Simulation summary

r²SCAN predicts that Ta₆Fe₅Ru (space group Cmmm) has a plasma frequency of 4.10 eV, a rms Fermi velocity of 3.88 ×10⁵ m/s, a resistivity times mean free path of 12.5 ×10⁻¹⁶ Ω m², a lowest plasma frequency of 3.90 eV, a highest plasma frequency of 4.23 eV and a resistivity times mean free path along best axis of 11.6 ×10⁻¹⁶ Ω m².
r²SCAN gives ScTi₂GaN (space group P4/mmm) a states at the Fermi level of 0.65 per eV per atom.